Calculated properties

Task: estimate the PET-OMAD-S (machine-learned potential) result for Hf4Ir3Rh3 in Cmmm, orthorhombic (1/1 SL).
Answer: formation energy from the elements -0.73 eV per atom

Q: What does mBEEF give for ordered Hg0.5Cd0.5S0.5Te0.5 in R3m, rhombohedral?
A: The formation energy from the elements is -0.35 eV per atom.

Q: What does DFT (LDA) give for BSiGeAs in I2_12_12_1, orthorhombic (1/1 SL) (remark: doubtful: it includes the strain energy of another functional's geometry)?
A: The formation energy from the elements is 0.01 eV per atom.

Task: estimate the DFT (LDA) result for YGe2 in P6/mmm, hexagonal.
Answer: formation energy from the elements -0.59 eV per atom

Q: What does r²SCAN+D3(BJ)-ATM+SOC give for ordered Mo3Mg0.5Cd0.5 in P-4m2, tetragonal (2/2 SL)?
A: The formation energy from the elements is 0.31 eV per atom.

Q: What does MS2 give for AlB2-type zirconium boride in P6/mmm, hexagonal (remark: doubtful: it includes the strain energy of another functional's geometry)?
A: The formation energy from the elements is -1.04 eV per atom.
Experiment gives ZrB2 (P6/mmm) a formation enthalpy of -76.7 kcal/mol (reference value adopted for thermochemical estimates).

Q: What does hybrid DFT (HSE06) give for hafnium(IV) telluride in P6_3mc, hexagonal (remark: doubtful: it includes the strain energy of another functional's geometry)?
A: The formation energy from the elements is -0.97 eV per atom.

Q: What does PET-MAD-S 1.6 (machine-learned potential) give for ordered Sr2Ag2As0.5P0.5Bi in P3m1, trigonal (1/1 SL)?
A: The formation energy from the elements is -0.77 eV per atom.